Compound & Space group & Method & Net moment [μB per atom] \\
\hline
Fe2VGa & P4/mmm, No. 123 & r2SCAN meta-GGA & 0.00 \\
ScTa2Mn9 & R-3m, No. 166 & r2SCAN meta-GGA & 0.00 \\
K3Zn2IrO6 & C2/m, No. 12 & r2SCAN meta-GGA & 0.00 \\
CrTa2F12 & P-1, No. 2 & r2SCAN+U+rVV10 & 0.27 \\